First-principles data

| crystal | space group | functional | formation energy [eV/atom] |
|---|---|---|---|
| Ba<sub>8</sub>Cu<sub>3</sub>Au<sub>3</sub>Zn<sub>2</sub> | Fmm2, #42 | PET-OMAD-S (machine-learned potential) | -0.25 |